Simulation summary

| Crystal | Symmetry | Method | me* [m_e] |
|---|---|---|---|
| BiRbSTe | R3m | HSE06 hybrid DFT | 0.19 |
| Al5InAs3P3 | P3m1 | MS1 | 0.34 |
| Bi3O4I | P4/mmm | DFT (PBEsol) | 0.21 |
| cesium hexafluoroscandate (Cs3ScF6) | Fm-3m | HSE06 hybrid DFT | 0.46 |